Calculated properties

| Crystal | Symmetry | Method | Result |
|---|---|---|---|
| Mg(AsF6)2 | P-4m2 | HSE06+D3 | average volume per atom 13.8 Å³/atom |
| Mg2Ca2P3 | C2/m | r2SCAN meta-GGA | ε_∞ (r2SCAN) 7.89 |
| Al2ScB6 | P6/mmm | r2SCAN+rVV10 | net spin moment 0.00 μB per atom |
| BiMg2O6As | Cmcm | HSE06 hybrid DFT | calculated band gap 4.85 eV |